Formula; Space group; Method; Energy of mixing from GeSiN2O and TiSiN2O in the P21 structure [meV/atom]
triclinic TiGeSi₂N₄O₂; P1; r2SCAN+D3(BJ)-ATM; 14.81